DFT results

Within r2SCAN meta-GGA, Ba2AuAl4Ge3 (space group P-4m2) is found to have a wavelength (dip in reflectance) of 620 nm and a reflectance (dip in reflectance) of 53 %.
Within r2SCAN meta-GGA, the Mg-In-Ga compound Mg6In2Ga (space group C2/m, #12) is found to have a calculated band gap of 0.0 eV.
manganese carbide (Mn23C6) (space group Fm-3m, #225) was studied in r2SCAN meta-GGA, where its reflectance (450 nm) equals 54 %, its reflectance (550 nm) equals 55 %, its reflectance (633 nm) equals 56 % and its reflectance (650 nm) equals 56 %.
Within r2SCAN meta-GGA, ordered Mg2.5Zn0.5In (space group P63/mmc, #194) is found to have a reflectance (450 nm) of 81 %, a reflectance (550 nm) of 79 %, a reflectance (633 nm) of 76 % and a reflectance (650 nm) of 75 %.
monoclinic BiCrO3 was studied in r2SCAN+U, where its bulk modulus equals 140 GPa.
Zr2P3S (space group P4mm, #99) was studied in r2SCAN meta-GGA, where its energy of formation equals -1.2 eV per atom.
magnesium niobium germanide (MgNbGe) (space group P4/nmm, #129) was studied in r2SCAN meta-GGA, where its reflectance (450 nm) equals 48 %, its reflectance (550 nm) equals 50 %, its reflectance (633 nm) equals 46 % and its reflectance (650 nm) equals 46 %.
Within r2SCAN meta-GGA, Ti2VSn (space group P4/mmm) is found to have a volume of 17 Å³ per atom.
Within r2SCAN+rVV10, BaSe2O5 (space group C2/c) is found to have an electron mass (at 3° from the normal to the bc plane) of 0.64 m_e, an electron mass (along b) of 1.2 m_e and an electron mass (at 3° from c) of 7.6 m_e.
Within r2SCAN meta-GGA, barium calcium oxide (Ba2CaO3) (space group P-3m1, #164) is found to have a distance to the next valence band of 0.06 eV.
Within r2SCAN shifted to the HSE06 gap, RbInP2O7 (space group P21/c) is found to have a refractive index at 589 nm (at 33° from c) of 1.59, a refractive index at 589 nm (at 49° from a) of 1.60 and a refractive index at 589 nm (along b) of 1.60.
Within r2SCAN+rVV10, silver platinum chloride (Ag2PtCl6) (space group R-3, #148) is found to have a nearest neighbours (Pt–Cl) of 2.33 Å and a nearest neighbours (Ag–Cl) of 2.59 Å.
Within r2SCAN meta-GGA, the Zr-Cu-Zn compound ZrCu6Zn6 (space group Immm, #71) is found to have a states at the Fermi level of 0.44 per eV per atom.
Within r2SCAN meta-GGA, sodium indium fluoride (NaInF4) (space group P31, #144) is found to have an electrons per atom (filled shells, In 5s) of 0.4, a band centre from the valence band top (filled shells, In 5s) of -4.14 eV, an electrons per atom (filled shells, In 5p) of 0.5, a band centre from the valence band top (filled shells, In 5p) of -2.48 eV, an electrons per atom (filled shells, F 2p) of 5.7 and a band centre from the valence band top (filled shells, F 2p) of -1.28 eV.
Within r2SCAN+rVV10, C9H16O4 (space group C2/c, #15) is found to have an electron density of states mass of 9.5 m_e, an effective density of conduction states at 300 K of 7.3e+20 per cm³, a distance to the next conduction band of 0.00 eV, a hole mass of 4.4 m_e, a hole density of states mass of 8.2 m_e and an effective density of valence states at 300 K of 5.9e+20 per cm³.
the Er-Cu-Sn compound ErCuSn (space group P63/mmc, #194) was studied in r2SCAN meta-GGA, where its colour CIELAB (L*) equals 76, its colour CIELAB (a*) equals 7, its colour CIELAB (b*) equals 17 and its colour CIELAB (C*) equals 18.